1. orthorhombic Ir2RhZn (space group Pmm2, orthorhombic): PBEsol+DMFT maximum long-time d-shell magnetic moment in the paramagnetic phase 0.082 μB, maximum instantaneous local moment of a d shell 1.208 μB, ratio of the quasiparticle effective mass to the band mass 1.055
2. orthorhombic V2MoSi (space group Ama2, orthorhombic): PBEsol+DMFT maximum long-time d-shell magnetic moment in the paramagnetic phase 0.167 μB, maximum instantaneous local moment of a d shell 1.855 μB, ratio of the quasiparticle effective mass to the band mass 1.219
3. CuAl2-type Zr2Ni: PBEsol+DMFT maximum long-time d-shell magnetic moment in the paramagnetic phase 0.032 μB, maximum instantaneous local moment of a d shell 1.039 μB, ratio of the quasiparticle effective mass to the band mass 1.049
4. tetragonal LuTiSi (space group P4/nmm, tetragonal): PBEsol+DMFT maximum long-time d-shell magnetic moment in the paramagnetic phase 0.287 μB, maximum instantaneous local moment of a d shell 1.654 μB, ratio of the quasiparticle effective mass to the band mass 1.214